Relaxed structures from a DFT study of interstitial C near the interface of SiO2 on the polar faces of 4H-SiC (model 3)

They can include metastable forms and reference structures, such as a clean host or a free molecule. Learned potentials proposed many of the starting structures, and made any amorphous part.

A periodic cell (C183H16O124Si238, charge -1, net moment 1 μB), relaxed in HSE06:
561
Lattice="10.6704 11.089 0 -11.524 11.089 0 -0.2774 0.1456 26.3739" pbc="T T T"
C 4.133 4.501 0.626
C 3.296 7.495 0.636
C 3.675 15.577 0.629
C 2.851 18.561 0.595
C -0.963 3.022 0.735
C -5.588 9.638 0.689
C 5.518 9.665 0.702
C -3.491 11.873 0.685
C 7.611 11.895 0.673
C -6.492 12.616 0.709
C 4.598 12.618 0.726
C -1.394 14.102 0.747
C -4.382 14.855 0.689
C 6.692 14.857 0.694
C 0.04 0.06 0.752
C 1.962 2.187 0.755
C 1.167 5.228 0.755
C -1.799 5.971 0.786
C -4.79 6.706 0.778
C 6.323 6.721 0.782
C 0.344 8.175 0.802
C -2.579 8.972 0.812
C 8.52 8.982 0.826
C -8.685 10.412 0.83
C 2.413 10.417 0.85
C -0.388 11.144 0.762
C 1.528 13.273 0.77
C 0.723 16.31 0.763
C -2.226 17.06 0.809
C -0.091 19.262 0.803
Si -7.805 13.846 1.243
Si -1.321 1.274 1.278
Si 0.732 3.505 1.341
Si -2.254 4.247 1.317
Si 2.878 5.746 1.283
Si -3.069 7.201 1.35
Si -6.087 7.936 1.312
Si 5.026 7.955 1.324
Si -6.909 10.883 1.281
Si 4.189 10.89 1.302
Si -1.752 12.352 1.286
Si -4.784 13.117 1.316
Si 6.308 13.122 1.321
Si 3.282 13.838 1.262
Si -2.674 15.334 1.334
Si -5.669 16.077 1.314
Si 5.409 16.07 1.318
Si 2.434 16.826 1.283
Si -0.1 6.458 1.367
Si 2.037 8.663 1.391
Si -0.865 9.444 1.411
Si -3.918 10.176 1.369
Si 7.186 10.197 1.369
Si 0.298 14.587 1.356
Si -0.532 17.548 1.381
Si -3.488 18.3 1.365
Si 1.607 19.746 1.372
Si -1.29 20.541 1.414
Si -9.896 11.637 1.622
Si 1.197 11.633 1.637
C 0.75 3.502 3.234
C -2.244 4.239 3.215
C 2.889 5.733 3.192
C -3.081 7.215 3.235
C -6.089 7.94 3.207
C 5.018 7.948 3.217
C -3.929 10.159 3.242
C 7.173 10.168 3.244
C -6.928 10.887 3.198
C 4.168 10.89 3.214
C -1.794 12.365 3.209
C 9.306 12.369 3.203
C -4.795 13.111 3.205
C 6.301 13.111 3.209
C 3.293 13.849 3.184
C -7.799 13.852 3.171
C 0.319 14.589 3.245
C -2.668 15.327 3.227
C -5.66 16.072 3.204
C 5.426 16.069 3.206
C 2.455 16.82 3.192
C -3.503 18.308 3.247
C -0.097 6.461 3.253
C 2.042 8.67 3.275
C -0.919 9.426 3.289
C -0.523 17.55 3.263
C 1.616 19.755 3.262
C -1.342 20.518 3.291
C -9.906 11.633 3.414
C 1.187 11.633 3.426
Si 2.461 4.003 3.831
Si -3.523 5.475 3.837
Si 4.588 6.219 3.838
Si -4.374 8.43 3.849
Si -5.222 11.386 3.845
Si -3.084 13.599 3.842
Si 8.014 13.601 3.836
Si -6.085 14.347 3.822
Si 5.008 14.344 3.827
Si 2.03 15.091 3.84
Si -3.946 16.567 3.845
Si 4.154 17.305 3.839
Si 0.314 1.796 3.905
Si -0.532 4.738 3.858
Si 1.611 6.945 3.874
Si -1.371 7.696 3.879
Si 6.729 8.438 3.857
Si -7.354 9.17 3.862
Si 3.745 9.171 3.872
Si -2.217 10.651 3.875
Si 8.884 10.657 3.875
Si 5.877 11.388 3.852
Si -8.177 12.139 3.885
Si 2.917 12.137 3.898
Si -0.117 12.883 3.915
Si -0.959 15.827 3.869
Si 1.184 18.036 3.877
Si -1.795 18.79 3.886
Si 0.345 20.977 3.946
Si 0.767 9.886 3.953
C 2.464 4.001 5.733
C -3.521 5.475 5.732
C 4.589 6.218 5.733
C -4.377 8.428 5.742
C 6.724 8.43 5.748
C -5.222 11.383 5.739
C 5.875 11.382 5.744
C -3.087 13.601 5.739
C 8.01 13.601 5.734
C -6.08 14.346 5.721
C 5.014 14.344 5.724
C 2.034 15.09 5.741
C -3.945 16.566 5.74
C 4.158 17.306 5.734
C 0.322 1.788 5.784
C -0.525 4.74 5.751
C 1.612 6.951 5.765
C -1.378 7.696 5.769
C -7.358 9.174 5.757
C 3.74 9.174 5.764
C 0.76 9.901 5.824
C -2.229 10.647 5.766
C 8.871 10.648 5.766
C -8.193 12.135 5.771
C 2.902 12.134 5.781
C -0.107 12.877 5.793
C -0.951 15.83 5.761
C 1.185 18.042 5.768
C -1.802 18.786 5.775
C 0.337 20.991 5.819
Si -4.8 13.111 6.348
Si 6.298 13.111 6.348
Si -5.657 16.073 6.35
Si 5.438 16.073 6.348
Si 0.759 3.515 6.38
Si -2.234 4.243 6.351
Si 2.889 5.721 6.373
Si -0.095 6.465 6.384
Si -3.09 7.2 6.364
Si -6.084 7.937 6.371
Si 5.016 7.937 6.373
Si 2.042 8.669 6.411
Si -0.955 9.414 6.412
Si -3.941 10.148 6.369
Si 7.159 10.149 6.372
Si -6.924 10.894 6.381
Si 4.173 10.894 6.387
Si -9.911 11.643 6.401
Si 1.184 11.642 6.409
Si -1.812 12.373 6.385
Si 9.288 12.374 6.379
Si -7.781 13.863 6.366
Si 3.314 13.863 6.373
Si 0.331 14.603 6.39
Si -2.66 15.333 6.359
Si 2.46 16.811 6.379
Si -0.521 17.555 6.391
Si -3.514 18.291 6.37
Si 1.616 19.759 6.411
Si -1.378 20.505 6.412
C -2.227 4.247 8.23
C -3.085 7.203 8.245
C -4.803 13.106 8.23
C 6.293 13.106 8.228
C -7.789 13.861 8.246
C -2.652 15.336 8.239
C -5.661 16.073 8.235
C 5.434 16.074 8.232
C 0.762 3.513 8.266
C 2.884 5.724 8.262
C -0.09 6.475 8.272
C -6.088 7.933 8.258
C 5.01 7.932 8.26
C 2.036 8.674 8.298
C -0.953 9.419 8.3
C -3.941 10.139 8.255
C 7.157 10.139 8.257
C -6.934 10.891 8.262
C 4.163 10.891 8.266
C -9.918 11.642 8.293
C 1.178 11.643 8.3
C -1.808 12.368 8.259
C 9.29 12.368 8.252
C 3.306 13.861 8.252
C 0.335 14.602 8.277
C 2.455 16.813 8.267
C -0.516 17.564 8.28
C -3.509 18.291 8.251
C 1.609 19.763 8.298
C -1.378 20.508 8.301
Si -3.943 3.752 8.826
Si -4.368 14.841 8.832
Si 2.042 2.282 8.911
Si -0.95 3.002 8.863
Si 4.152 4.488 8.884
Si 1.181 5.238 8.903
Si -1.799 5.979 8.87
Si -4.79 6.711 8.862
Si 6.309 6.711 8.866
Si 3.307 7.437 8.92
Si 0.329 8.196 8.94
Si -2.655 8.914 8.916
Si -5.653 9.656 8.882
Si 5.445 9.656 8.883
Si -8.638 10.401 8.914
Si 2.457 10.401 8.917
Si -0.535 11.146 8.93
Si 10.563 11.146 8.925
Si -3.516 11.869 8.859
Si 7.582 11.87 8.855
Si -6.521 12.625 8.868
Si 4.576 12.624 8.87
Si 1.614 13.371 8.921
Si -1.378 14.091 8.874
Si 3.725 15.577 8.887
Si 0.754 16.328 8.914
Si -2.224 17.068 8.88
Si 2.88 18.527 8.922
Si -0.097 19.285 8.945
Si -3.08 20.004 8.918
C -0.951 2.99 10.736
C -3.941 3.753 10.685
C -1.783 5.983 10.748
C -4.782 6.714 10.737
C -3.523 11.857 10.728
C 7.573 11.856 10.723
C -6.533 12.623 10.75
C -4.365 14.843 10.693
C -5.208 17.803 10.74
C -0.116 0.065 10.832
C 4.142 4.488 10.774
C 1.174 5.241 10.797
C 3.296 7.432 10.827
C -2.644 8.903 10.826
C -5.657 9.649 10.765
C 5.439 9.649 10.765
C -8.642 10.405 10.805
C 2.452 10.406 10.808
C -0.544 11.154 10.838
C 4.563 12.623 10.751
C -9.478 13.376 10.815
C 1.616 13.378 10.827
C -1.378 14.08 10.75
C 3.714 15.577 10.778
C 0.747 16.332 10.81
C -2.207 17.072 10.762
C 2.869 18.521 10.829
C -3.07 19.993 10.828
C 0.335 8.212 10.854
C -0.091 19.3 10.863
Si -2.222 4.245 11.286
Si -5.226 4.985 11.296
Si -4.805 13.109 11.274
Si 6.292 13.109 11.27
Si -2.646 15.336 11.303
Si -5.654 16.075 11.298
Si 0.737 3.514 11.391
Si -0.09 6.479 11.442
Si -3.076 7.156 11.425
Si -6.076 7.917 11.384
Si 5.02 7.918 11.384
Si -3.945 10.137 11.38
Si 7.151 10.138 11.378
Si -6.927 10.892 11.388
Si 4.167 10.891 11.388
Si -9.918 11.648 11.427
Si 1.176 11.649 11.437
Si -1.861 12.381 11.422
Si 9.236 12.382 11.412
Si 0.309 14.606 11.408
Si -3.503 18.247 11.43
Si 2.867 5.701 11.467
Si -9.049 8.698 11.49
Si 2.047 8.697 11.488
Si -0.95 9.437 11.508
Si -7.766 13.868 11.464
Si 3.332 13.867 11.469
Si 2.442 16.792 11.474
Si -0.515 17.569 11.461
Si -1.377 20.529 11.509
C -2.197 4.255 13.1
C -5.245 4.991 13.108
C -4.813 13.089 13.081
C 6.285 13.087 13.076
C -2.62 15.348 13.122
C -5.675 16.081 13.111
C 7.136 10.112 13.248
C 0.706 3.518 13.262
C -0.069 6.491 13.347
C -3.072 7.106 13.346
C -6.072 7.882 13.255
C 5.023 7.883 13.254
C -3.959 10.111 13.251
C -6.907 10.888 13.271
C 4.185 10.886 13.269
C -9.918 11.682 13.305
C 1.174 11.684 13.317
C -1.919 12.394 13.345
C 9.178 12.394 13.33
C 0.277 14.615 13.285
C 2.856 5.677 13.42
C -9.017 8.729 13.424
C 2.077 8.726 13.421
C -7.734 13.875 13.443
C 3.366 13.874 13.448
C 2.432 16.771 13.432
C -0.492 17.584 13.378
C -3.5 18.198 13.352
C -0.945 9.462 13.464
C -1.373 20.556 13.466
Si 0.234 1.798 13.812
Si -2.817 2.66 13.834
Si -0.586 4.762 13.844
Si -4.357 8.351 13.828
Si 6.736 8.354 13.83
Si -5.199 11.426 13.766
Si 5.893 11.425 13.759
Si -0.194 12.892 13.834
Si -3.247 13.749 13.846
Si -3.56 5.265 13.857
Si 4.622 6.143 13.855
Si -8.168 12.117 13.913
Si 2.928 12.115 13.92
Si -5.88 14.395 13.874
Si 5.223 14.394 13.874
Si -1.017 15.858 13.883
Si -3.994 16.357 13.866
Si 4.203 17.229 13.856
Si 2.375 3.916 14.029
Si 1.634 6.995 14.014
Si -1.384 7.682 13.995
Si -7.24 9.165 13.956
Si 3.853 9.162 13.957
Si -2.321 10.662 13.986
Si 8.771 10.669 13.984
Si 1.957 15.008 14.035
Si 1.219 18.095 14.034
Si -1.815 18.78 14.003
Si -10.294 10.003 14.059
Si 0.802 9.998 14.063
C -3.93 3.734 15.078
C -4.367 14.824 15.086
O 0.082 1.851 15.418
O 6.017 11.649 15.369
O -5.06 11.653 15.379
O -0.353 12.976 15.442
O -0.885 4.826 15.456
O 4.833 5.944 15.464
H -1.397 7.645 15.474
O -4.387 8.247 15.45
O 6.708 8.252 15.451
O -8.116 11.934 15.535
O 2.982 11.925 15.541
O -1.33 15.936 15.511
O 4.418 17.018 15.464
H -1.834 18.753 15.485
O 1.711 7.178 15.643
O -6.86 9.144 15.583
O 4.232 9.138 15.584
O -2.636 10.673 15.617
O 8.45 10.688 15.613
O 2.016 3.637 15.652
O -10.096 10.259 15.701
O 0.999 10.256 15.703
O 1.611 14.733 15.663
O 1.331 18.306 15.67
H -3.92 3.731 16.163
H -4.366 14.819 16.171
Si -3.977 11.097 16.443
Si 7.106 11.116 16.438
Si 0.966 2.657 16.496
Si -5.539 8.736 16.476
Si 5.557 8.744 16.48
Si 0.572 13.751 16.509
Si -9.153 11.279 16.59
Si 1.953 11.26 16.601
Si -0.636 4.879 17.052
Si 4.683 6.06 17.062
Si -1.026 15.992 17.098
Si 4.274 17.129 17.063
Si 1.799 6.758 17.207
Si 1.422 17.868 17.228
O -4.792 9.944 17.256
O 6.306 9.953 17.254
O -9.849 12.561 17.316
O 1.258 12.55 17.321
O 7.473 12.31 17.432
O -0.091 3.406 17.454
O 0.585 5.793 17.48
O 3.151 5.934 17.477
O -5.882 7.524 17.481
O 5.231 7.53 17.49
O -3.59 12.272 17.46
O -0.437 14.537 17.498
O 0.149 16.978 17.488
O 2.737 16.989 17.477
O -1.873 5.548 17.837
O 2.68 10.538 17.828
O -8.426 10.562 17.825
O -6.065 15.941 17.778
O 5.05 15.933 17.788
O -2.214 16.603 18.02
O 1.697 7.891 18.335
O 1.375 18.951 18.427
Si -3.915 12.756 18.946
Si 7.209 12.766 18.943
O -4.507 14.257 18.956
O 6.601 14.265 18.989
O -0.759 7.679 19.211
Si -5.817 15.18 19.179
Si 5.277 15.163 19.194
Si -1.622 6.291 19.296
Si 2.56 10.49 19.448
Si -8.569 10.57 19.44
Si -1.934 17.378 19.447
O -1.035 18.743 19.434
O -7.056 14.241 19.616
O 4.019 14.221 19.593
Si 0.749 8.163 19.666
O -4.971 11.756 19.668
O 6.143 11.771 19.663
O 8.614 12.69 19.718
Si 0.46 19.317 19.729
O -3.087 6.724 19.809
O -9.979 9.839 19.844
O -2.53 12.728 19.786
O 3.865 9.629 19.898
O -7.316 9.665 19.936
O 1.163 9.759 19.871
O -3.383 17.798 20.001
O 2.621 11.99 20.098
O -8.514 12.062 20.079
O -0.962 5.106 20.163
O -5.177 5.189 20.34
O -5.54 16.297 20.306
O -5.344 7.845 20.44
O -1.156 16.274 20.357
O 5.831 7.851 20.605
Si -4.399 6.561 20.71
Si 3.426 13.24 20.753
Si -7.682 13.278 20.774
Si -4.778 17.63 20.799
Si -6.367 8.941 21.023
Si 4.759 8.98 21.079
O 0.912 18.718 21.179
Si -1.921 1.783 21.327
C 0.991 7.336 21.303
Si -5.238 11.665 21.274
Si 5.927 11.741 21.278
Si -2.484 12.798 21.394
O -6.499 12.588 21.641
O 4.639 12.647 21.645
O -1.329 3.188 21.67
Si -0.622 4.766 21.744
O -5.5 10.132 21.719
O 5.627 10.205 21.734
O 0.044 6.564 21.843
O 2.519 14.134 21.752
O -8.51 14.178 21.805
O -2.145 14.3 21.839
Si -1.182 15.591 21.818
O 7.239 12.459 21.908
O 9.676 11.691 21.961
O -1.401 11.79 22.026
O -3.927 12.314 21.971
O -7.323 8.158 22.054
O 3.718 8.265 22.076
O 2.351 16.787 22.086
O 2.996 5.74 22.227
O -3.999 6.477 22.274
Si 2.027 18.362 22.302
O 0.794 4.217 22.371
Si 2.455 7.284 22.399
O 0.266 15.209 22.388
O -4.407 17.391 22.361
Si 2.36 4.31 22.647
Si 1.863 15.332 22.604
O -1.849 16.667 22.803
O -1.704 5.204 22.877
O 8.836 9.573 23.275
O -2.352 9.68 23.278
Si -2.944 5.997 23.397
Si 9.511 11.046 23.409
Si -3.266 17.046 23.436
Si -1.593 11.093 23.462
O 1.609 18.652 23.879
O 2.053 7.58 23.994
O -11.223 11.073 24.111
O -0.124 11.066 24.132
O -2.371 7.282 24.192
O 2.224 15.279 24.2
O 2.725 4.205 24.255
O -2.942 18.327 24.339
Si -2.99 8.722 24.413
O 8.567 11.838 24.446
Si -3.435 19.833 24.438
O 6.482 8.741 24.528
O -2.494 11.949 24.49
O -3.699 15.92 24.485
O -3.679 5.161 24.557
O -4.595 8.588 24.566
O -6.222 15.254 24.627
O -7.092 9.049 24.7
O 3.982 9.136 24.742
O -5.113 11.06 24.683
O 5.897 11.216 24.716
O -4.45 13.483 24.694
O 6.885 13.624 24.675
O 4.743 15.006 24.682
O 4.15 6.432 24.839
O 3.666 17.426 24.775
Si 3.936 4.846 25.129
Si -7.899 7.679 25.057
Si 3.218 7.743 25.119
Si 3.447 15.847 25.124
Si -5.679 9.633 25.211
Si 5.391 9.747 25.216
Si -3.937 12.066 25.207
Si 7.174 12.134 25.187
Si -4.758 14.954 25.207
Si 6.27 14.99 25.215
Si -10.701 11.496 25.564
Si 0.399 11.495 25.584
O 1.373 1.971 25.734
O 0.939 13.065 25.744
O -2.506 9.382 25.805
O 8.602 9.381 25.823
O -9.356 10.557 25.799
O 1.747 10.567 25.818
H -1.205 3.19 26.011
H 0.843 5.367 26.031
H -6.761 12.749 25.985
H 4.32 12.749 26.002
H -1.635 14.273 26.024
H 0.394 16.447 26.04
H -2.049 6.141 26.068
H -5.044 6.842 26.059
H 6.061 6.876 26.062
H 0.076 8.332 26.079
H -2.477 17.228 26.094
H -0.374 19.417 26.08
